Simulation summary

Calculations on the (100) facet of In2Ga2AlN5 (space group C2, monoclinic) (14.8 Å thick film) with DFT-PBEsol yield a surface energy of 2.84 J/m2.

With AM05, we obtain for the (100) facet of ScRhCuSi2 (space group I-4m2, tetragonal) (3.8 Å thick film) an electron work function of 4.14 eV.

With revTPSS, we obtain for Nb3WPt2Al6 (space group R3m, rhombohedral) (remark: doubtful: it includes the strain energy of another functional's geometry) an enthalpy of formation of -0.59 eV atom⁻¹.

Calculations on the (11-20) facet of ScPdGa (space group P-6m2, hexagonal) (6.5 Å thick film) with DFT-HSE06 yield a DOS near E_F (about ±0.2 eV) of 0.688 states/eV per atom.

With DFT-HSE06, we obtain for the (001) surface of La3FeC3 (space group Cmcm) (13.6 Å film) (remark: doubtful: it includes the strain energy of another functional's geometry) a surface energy of 0.92 J/m2.

Calculations on As substituting for Se (next to 3 Cr and 1 Mn) in AgCr4MnSe8 (space group I-4m2) (1 in 16) with r²SCAN+rVV10 yield a DOS near E_F (about ±0.4 eV) of 0.264 states/eV per atom, a near-E_F spin polarization of 64.77 %, a total magnetic moment per cell of 31.02 μ_B and a maximum site-projected spin moment of 4.294 μ_B.

With DFT-HSE06, we obtain for the (110) facet of Fr2NbBr6 (space group Fm-3m, cubic) (15.2 Å thick film) a calculated E_g of 0.00 eV.

With DFT-r2SCAN, we obtain for the neutral C interstitial in HfZr2Ti3N6 (space group P2/m, monoclinic) (supercell size: 24 atoms, reference: pure elements) a defect formation enthalpy ΔH_f of 3.45 eV.

Calculations on zinc tantalate (ZnTa2O6) (space group P42/mnm, tetragonal) with SevenNet-0 (machine-learned potential) yield a C44 of 69.85 GPa and a Poisson's ratio (Voigt–Reuss–Hill average) of 0.320.

Calculations on a neutral Sc vacancy (5-fold site) in Sc8As3PTe3 (space group R-3m) (30-atom cell, from the pure elements) with SevenNet-0 (machine-learned potential) yield a defect formation enthalpy ΔH_f of 1.59 eV.

Calculations on the (11-20) surface of KBiSTe (space group R3m) (8.6 Å film) with DFT-r2SCAN yield an ionization potential (IP) of 4.61 eV.

Calculations on TiMn2O6 (space group P-31m, trigonal) with DFT-PBEsol (remark: not the ground state) yield a min. optical phonon freq. at Γ (imag. as negative) of 221.4 cm-1.